DFT results

## TiTaGe (space group I4/mmm, tetragonal)
HSE results
calculated band gap: 0.00 eV

## HfZr2GeO8 (space group Cmm2)
HSE results
calculated band gap: 4.09 eV

## Ag2CdSnSe3S (space group Pm, monoclinic)
HISS results
remark: doubtful: this method may have relaxed the cell to another structure than the given one
calculated band gap: 0.42 eV

## ScHfIrAg (space group F-43m, cubic), constrained to the ScHfIrRh lattice
LDA results
calculated band gap: 0.00 eV

## Rb2LiIrBr6 (space group P-3m1, trigonal)
evGW0@r²SCAN results
calculated band gap: 4.12 eV

## Al4SeS3Cl4 (space group P1)
rVV10 results
calculated band gap: 3.47 eV

## Cs2PbCl2At2 (space group I4/mmm, tetragonal), uniaxially strained by +1% along [110]
HSE results
calculated band gap: 3.07 eV

## CrAl (space group Pm-3m, cubic)
AM05 results
remark: not the ground state
calculated band gap: 0.00 eV

## TiSiC2 (space group R3m, rhombohedral), +1% uniaxial deformation along [0001], cell otherwise fixed
sX-LDA results
calculated band gap: 1.74 eV

## RhPt2Mg3 (space group P4/mmm, tetragonal)
r²SCAN results
calculated band gap: 0.00 eV

## Y2S2Te (space group P-3m1, trigonal)
optB88-vdW results
calculated band gap: 1.57 eV

## Ga3AlP2Sb2 (space group P3m1), on the lattice of Ga3AlP2As2
HSE results
calculated band gap: 0.48 eV